{"compound": "hexagonal tungsten phosphide (WP)", "space_group": "P-6m2, #187", "method": "LDA", "remark": "doubtful: it includes the strain energy of another functional's geometry", "relative energy vs. the Pnma polymorph [meV per atom]": -32.00}
{"compound": "hexagonal yttrium scandate (YScO3)", "space_group": "P63/mmc, #194", "method": "r2SCAN+D3(BJ)", "relative energy vs. the Pnma polymorph [meV per atom]": 32.64}